When the C-Ca pair (CO–CaZr) in monoclinic zirconia in P21/c (C1-symmetric defect at the 3-fold O site, q = -2) is calculated with PBEsol at r²SCAN's lattice, the bond length C-O (at the defect) is 1.508 Å.